Computed values

| Formula | Symmetry | Theory | Result | observed |
|---|---|---|---|---|
| HfSeI | Pmmn | r²SCAN | ρ_calc 7.11 g/cm3; energy relative to the most stable decomposition products 26 meV/atom; cohesion energy 4.63 eV per atom; total DOS at the Fermi energy 0.34 per eV per atom | - |
| Cu8In7AlSe8S8 | C2 | r2SCANh | ρ_calc 5.16 g/cm3; energy relative to the most stable decomposition products 16 meV/atom | - |
| SmAg3Te3 | R-3 | r2SCAN+rVV10 | ρ_calc 7.40 g/cm3; energy relative to the most stable decomposition products 9 meV/atom | - |
| Ba3SnO | Imma | HSE | ρ_calc 5.56 g/cm3; energy relative to the most stable decomposition products -53 meV/atom | - |
| InSbSe | P21/m | r2SCAN+rVV10 | ρ_calc 5.97 g/cm3; cohesion energy 3.16 eV per atom | - |
| Sc3Sb2S | P-3m1 | r²SCAN | ρ_calc 5.01 g/cm3; energy relative to the most stable decomposition products 63 meV/atom; cohesion energy 4.75 eV per atom; total DOS at the Fermi energy 0.32 per eV per atom | - |
| Ag3SnAs7 | P21/m | r²SCAN | ρ_calc 6.25 g/cm3; energy relative to the most stable decomposition products 0 meV/atom; cohesion energy 2.92 eV per atom | - |
| HfTeS | P3m1 | r2SCAN+rVV10 | ρ_calc 7.05 g/cm3; energy relative to the most stable decomposition products 20 meV/atom; cohesion energy 5.47 eV per atom; total DOS at the Fermi energy 0.04 per eV per atom | - |
| antiperovskite La3InO | Pm-3m | r2SCAN+rVV10 | ρ_calc 7.01 g/cm3; energy relative to the most stable decomposition products -75 meV/atom; cohesion energy 5.26 eV per atom; total DOS at the Fermi energy 0.52 per eV per atom | - |
| scheelite-type praseodymium(III) arsenate | - | HSE | ρ_calc 5.98 g/cm3; energy relative to the most stable decomposition products 11 meV/atom | - |
| Y5Sb4Se | Immm | r²SCAN | ρ_calc 5.84 g/cm3; energy relative to the most stable decomposition products 4 meV/atom; cohesion energy 4.87 eV per atom; total DOS at the Fermi energy 0.22 per eV per atom | - |
| β-Ta | P42/mnm | GGA-PBEsol | ρ_calc 16.64 g/cm3; energy relative to the most stable decomposition products 13 meV/atom; total DOS at the Fermi energy 0.82 per eV per atom | density 16.326 g/cm³ (β) |
| Zn3SeS2 | Cc | r²SCAN | ρ_calc 4.56 g/cm3; energy relative to the most stable decomposition products 6 meV/atom; cohesion energy 3.06 eV per atom | - |
| Ho2In | P63/mmc | r²SCAN | ρ_calc 8.98 g/cm3; energy relative to the most stable decomposition products -8 meV/atom; total DOS at the Fermi energy 0.91 per eV per atom | - |
| AgCu2PTe4 | I-42m | r2SCAN+rVV10 | ρ_calc 6.06 g/cm3; energy relative to the most stable decomposition products 64 meV/atom; cohesion energy 3.13 eV per atom; total DOS at the Fermi energy 0.01 per eV per atom | - |
| Ti16NiSi31 | C2 | r²SCAN | ρ_calc 4.20 g/cm3; energy relative to the most stable decomposition products 70 meV/atom; cohesion energy 5.17 eV per atom; total DOS at the Fermi energy 0.41 per eV per atom | - |